| Formula | Symmetry | Theory | Result |
|---|---|---|---|
| tetragonal MgHg4S5 | I-4m2 | PET-MAD-S 1.6 (machine-learned potential) | stiffness matrix element C44 20.76 GPa; Poisson's ratio (Hill) 0.386; vL (polycrystal) 3.363 km/s; polycrystalline shear wave velocity 1.449 km/s; θD from elastic constants 165.8 K |
| tetragonal Fe4ZrSi3 | P4/mmm | HISS | stiffness matrix element C44 148.8 GPa; Poisson's ratio (Hill) 0.239; vL (polycrystal) 8.210 km/s; polycrystalline shear wave velocity 4.805 km/s; θD from elastic constants 710.5 K |
| cubic NbW2Mo | Fm-3m | DFT (PBEsol) | stiffness matrix element C44 107.7 GPa; directionally averaged bare plasma frequency 7.610 eV; ρ0λ averaged over transport directions 7.537 10⁻¹⁶ Ω m²; Poisson's ratio (Hill) 0.306; vL (polycrystal) 5.524 km/s; polycrystalline shear wave velocity 2.921 km/s |
| trigonal Mg2Zn4SeTe5 | P3m1 | PET-OMAD-S (machine-learned potential) | stiffness matrix element C44 14.16 GPa; Poisson's ratio (Hill) 0.322; vL (polycrystal) 3.712 km/s; polycrystalline shear wave velocity 1.901 km/s; θD from elastic constants 207.2 K |